Simulation summary

Be₂CdS₂Se (Imm2), +1.6% strain along [100], no Poisson relaxation / HSE / calculated band gap 2.82 eV
V₂NbS₃ (R32) / GGA-PBEsol / longitudinal speed of sound in a polycrystal 7.663 km/s / transverse speed of sound in a polycrystal 4.482 km/s / elastic Debye temperature 619.0 K
MnP-type tungsten phosphide, biaxially strained by +1.5% in the (001) plane / PET-OMAD-S (machine-learned potential) / lowest optical phonon at the zone centre (negative if imaginary) 129.4 cm⁻¹
Y₃H₃I₂ClBr₃ (Cm) / rVV10 / calculated smallest direct gap 3.351 eV